DFT results

DFT (PBEsol) gives Li2RaPbSe4 [#121] an electron effective mass of 0.37 electron masses.